formula	case	theory	remark	result
isolated slab with 5 metal-atom layers built from bulk P21/c HfO2 in the (-111) orientation	with 1 NH3 taken up on each face per 44 Å² cell	r2SCAN+rVV10	not checked against measurements; sensitive to the arrangement of H; the k-mesh can miss a band edge	ionisation potential averaged over the two faces 5.46 eV; electron affinity χ (two-surface average) 1.02 eV; calculated bandgap energy (counting any surface states) 4.45 eV
isolated slab with 3 metal-atom layers built from bulk ferroelectric Pca21 Hf0.5Zr0.5O2 in the (111) orientation	polar axis c, Hf and Zr in alternate planes, with 4 H2O taken up on each face and 1 × (H⁺ taken off on the positive face and H⁺ added on the negative face) per 45 Å² cell	one-shot HSE06 on r2SCAN+rVV10 orbitals and geometries	not checked against measurements; some molecules are loosely bound and turn easily; sensitive to the arrangement of H; the k-mesh can miss a band edge	ionization potential E_vac − E_VBM at the positively polarized surface 7.00 eV; ionisation energy I of the surface with negative bound charge 6.14 eV; P+ surface electron affinity 1.36 eV; electron affinity of the negative polar surface 0.51 eV; calculated bandgap energy (counting any surface states) 5.64 eV
isolated slab with 8 metal-atom layers built from bulk P21/c ZrO2 in the (011) orientation	with 5 H2O taken up on each face per 38 Å² cell	one-shot HSE06 on r2SCAN+rVV10 orbitals and geometries	this method missed its lab check; some molecules are loosely bound and turn easily; sensitive to the arrangement of H; the k-mesh can miss a band edge	average bulk-referenced IP of the two surfaces 6.58 eV